Calculated properties

[r2SCAN meta-GGA] silver copper zirconium selenide AgCuZrSe3 (space group Cmcm): minimum Cu–Se interatomic distance = 2.40 angstrom, minimum Zr–Se interatomic distance = 2.69 angstrom, minimum Ag–Se interatomic distance = 2.94 angstrom
[r2SCAN meta-GGA] hafnium rhodium antimonide HfRh8Sb2 (space group Immm): mean Bader effective charge QB of Hf = 1.79 e, mean Bader effective charge QB of Rh = -0.38 e, mean Bader effective charge QB of Sb = 0.61 e
[r2SCAN shifted to the HSE06 gap] rubidium calcium uranium oxide Rb4CaU3O12 (space group Im-3m): long-wavelength refractive index = 1.98, high-frequency dielectric constant = 3.94, refractive index at 589 nm = 2.04, reciprocal dispersive power = 23, energy at which direct absorption first reaches 1 per micrometre = 4.16 eV, calculated onset energy in excess of the band gap Eg = 0.22 eV
[r2SCAN+U] rubidium nickel rhodium fluoride RbNiRhF6 (space group P312): net magnetic moment μ = 0.22 μB per atom
[r2SCAN+U+rVV10] CuSb2F12 (space group P-1): highest spin moment in any atom-centred sphere = 0.84 μB
[r2SCAN meta-GGA] magnesium rhodium boride MgRh6B5 (space group C2/m): number of electrons in occupied 4d states per Rh atom = 8.2, Rh 4d-band center vs. EF (occupied states) = -3.35 eV, number of electrons in occupied 2p states per B atom = 2.4, B 2p-band center vs. EF (occupied states) = -4.60 eV
[r2SCAN meta-GGA] Sr2CuAu4Al3 (space group P-4m2): minimum Au–Al interatomic distance = 2.55 angstrom, minimum Cu–Au interatomic distance = 2.61 angstrom, minimum Sr–Cu interatomic distance = 3.38 angstrom
[r2SCAN meta-GGA] BaRhSbO6 (space group P312): Néel temperature = 35 K, magnetic transition temperature (MFA) = 44 K, Weiss constant θ = 15 K, width of the magnon spectrum = 16 meV, speed of the fastest magnons = 3.7 km s⁻¹
[r2SCAN meta-GGA] intermetallic Ni4RhPt5 (space group P4/mmm): reflectivity (450 nm) = 65 %, reflectivity (550 nm) = 68 %, reflectivity (633 nm) = 72 %, reflectivity (650 nm) = 73 %
[r2SCAN+rVV10] CsTlIBr (space group R3m): DOS-weighted average of E − E_VBM over occupied I 5p states = -0.95 eV, number of electrons in occupied 4p states per Br atom = 5.6, DOS-weighted average of E − E_VBM over occupied Br 4p states = -1.34 eV
[r2SCAN meta-GGA] Fe5Rh2Pt (space group I4/mmm): real relative permittivity (n² − k²) at 633 nm = -0.98, imaginary relative permittivity (2nk) at 633 nm = 21
[r2SCAN+rVV10] Cs4RbCuSb2 (space group R-3m): minimum Cu–Sb interatomic distance = 2.48 angstrom, minimum Cs–Cu interatomic distance = 3.74 angstrom, minimum Cs–Sb interatomic distance = 3.79 angstrom, minimum Cs–Rb interatomic distance = 3.94 angstrom
[r2SCAN meta-GGA] Ta2Pd9Te (space group P4/mmm): density of electronic states at εF = 0.20 per eV per atom
[r2SCAN meta-GGA] rubidium nickel sulfide Rb2Ni3S4 (space group Fmmm): DOS effective mass md* of the conduction band = 2.8 m₀, effective density of states in the conduction band at 300 K = 1.2e+20 cm⁻³, ΔE to next CB = 0.29 eV, effective mass (holes) = 2.7 m₀, hole density-of-states effective mass = 6.3 m₀, effective density of states at the valence band edge at 300 K = 3.9e+20 cm⁻³
[r2SCAN meta-GGA] intermetallic Mg5Pd2Sn2 (space group Cmce): interband imaginary permittivity ε″ at 0.5 eV = 102, interband imaginary permittivity ε″ at 0.75 eV = 76, interband imaginary permittivity ε″ at 1 eV = 51, interband imaginary permittivity ε″ at 1.25 eV = 34, interband imaginary permittivity ε″ at 1.5 eV = 27, interband imaginary permittivity ε″ at 2 eV = 15
[r2SCAN meta-GGA] intermetallic NiPtZnAl (space group P4mm): free-carrier plasma energy without interband screening = 6.04 eV, lowest of the three principal unscreened plasma energies = 5.37 eV, ħω of the lowest plasmon = 17.48 eV, plasmonic quality factor −ε1/ε2 at 633 nm = 0.44, solar absorptivity of the opaque material = 36 %, VLT (10 nm film) = 38 %
[r2SCAN meta-GGA] Zr4TiSiSb2 (space group I4/mcm): average interband ε₂ between 800 and 2500 nm = 37
[r2SCAN meta-GGA] barium platinum copper arsenide Ba2Pt4CuAs3 (space group P-4m2): 5d-projected local density of states at the Fermi level per eV per barium atom = 0.37, 5d-projected local density of states at the Fermi level per eV per platinum atom = 0.42, 3d-projected local density of states at the Fermi level per eV per copper atom = 0.14, 4s-projected local density of states at the Fermi level per eV per arsenic atom = 0.038, 4p-projected local density of states at the Fermi level per eV per arsenic atom = 0.46
[r2SCAN+U] strontium indium uranium bromide SrInUBr6 (space group P-31c): net magnetic moment μ = 0.33 μB per atom
[r2SCAN+rVV10] CuPtSe4 (space group C2/m): density of states at the Fermi level with spin-orbit coupling = 0.42 per eV per atom
[r2SCAN+U] columbite manganese(II) niobate: magnitude of the Nb quadrupole coupling constant = 53.1 MHz, highest pure quadrupole resonance frequency of niobium = 8.82 MHz
[r2SCAN shifted to the HSE06 gap] K3PH6 (space group Cmc2_1): energy at which direct absorption first reaches 1 per micrometre = 4.03 eV, calculated onset energy in excess of the band gap Eg = 0.32 eV, energy at which direct absorption first reaches 10 per micrometre = 4.48 eV, 589 nm absorption coefficient due to k-conserving transitions = 0.00 per μm, ideal solar cell efficiency for a 0.5 μm thick absorber with direct absorption only = 0.0 %
[r2SCAN+rVV10] MgH2P2O6·4H2O (space group P-1): formation energy per atom = -1.58 eV atom⁻¹
[r2SCAN meta-GGA] intermetallic Pd5Pt4Ag (space group P4/mmm): magnetization = 0.18 T, P(EF) = -19 %
[r2SCAN+U] Bi3FeCr2O12 (space group C2/c): DOS effective mass md* of the conduction band = 5.1 m₀, effective density of states in the conduction band at 300 K = 2.9e+20 cm⁻³, separation between the lowest conduction band and the next one of the same spin = 0.00 eV, effective mass (holes) = 3.8 m₀, hole density-of-states effective mass = 5.1 m₀, effective density of states at the valence band edge at 300 K = 2.9e+20 cm⁻³
[r2SCAN meta-GGA] intermetallic CoZn8 (space group I4/mmm): Vzz(Co) = 7.09 ×10²¹ V/m², ηQ(Co) = 0.02, magnitude of the Co quadrupole coupling constant = 72.0 MHz, highest pure quadrupole resonance frequency of cobalt = 15.4 MHz
[r2SCAN meta-GGA] intermetallic Zn8In (space group I4/mmm): real relative permittivity (n² − k²) at 633 nm = -33, imaginary relative permittivity (2nk) at 633 nm = 3.3
[r2SCAN meta-GGA] zirconium molybdenum phosphide ZrMoP (space group Pnma): interband imaginary permittivity ε″ at 0.5 eV = 82, interband imaginary permittivity ε″ at 0.75 eV = 57, interband imaginary permittivity ε″ at 1 eV = 40, interband imaginary permittivity ε″ at 1.25 eV = 27, interband imaginary permittivity ε″ at 1.5 eV = 20, interband imaginary permittivity ε″ at 2 eV = 18
[r2SCAN meta-GGA] intermetallic YPd3 (space group P6_3/mmc): 4d-projected local density of states at the Fermi level per eV per yttrium atom = 0.35, 4d-projected local density of states at the Fermi level per eV per palladium atom = 0.093
[r2SCAN shifted to the HSE06 gap] CaCdSiO4 (space group Pnma): long-wavelength refractive index = 1.73, high-frequency dielectric constant = 2.99, refractive index at 589 nm = 1.75, birefringence in the long-wavelength limit = 0.027, Δn(589 nm) = 0.028, reciprocal dispersive power = 49
[r2SCAN meta-GGA] MnRuBe4 (space group F-43m): Be–Be nearest-neighbor distance = 2.14 angstrom, minimum Mn–Be interatomic distance = 2.52 angstrom, minimum Ru–Be interatomic distance = 2.52 angstrom
[r2SCAN+U] magnesium nickel oxide Mg5NiO6 (space group C2/m): B0 = 174 GPa